Task: estimate the r2SCAN+rVV10 result for Be2GeO4 [R-3] (remark: without LO-TO splitting).
Answer: highest phonon wavenumber at q = 0 (without LO–TO splitting) 959 1/cm